- Cs2Pb2BrCl5 (I4/mmm): HSE06@PBE calculated band gap 2.48 eV
- CuPt-ordered Ga$_{0.5}$Al$_{0.5}$As, under 1.5 GPa pressure: PBE0@PBE calculated band gap 2.38 eV
- LaTa3O9 (C2/m), -0.8% uniaxial strain along [001]: DFT-PBE calculated band gap 2.32 eV; vs experiment: unstrained LaTa3O9 (perovskite): band gap = 3.87 eV
- SnNiCu$_{2}$ (F-43m), under 5 GPa pressure: DFT-PBEsol calculated band gap 0.00 eV
- ordered CdSe$_{0.5}$Te$_{0.5}$ (R3m), +2.4% biaxial strain in (0001), no Poisson relaxation: RPBE+SOC (remark: doubtful: the gap is so narrow that the bands may be crossed or inverted) calculated band gap 0.05 eV
- PdNiCoWSi$_{8}$ (R3m): r²SCAN+rVV10 calculated band gap 0.00 eV
- Li2S (P42/mnm): GW (G0W0@PBE) calculated band gap 4.28 eV
- In$_{2}$Sc$_{2}$YN$_{5}$ (I4mm): DFT-r2SCAN calculated band gap 1.05 eV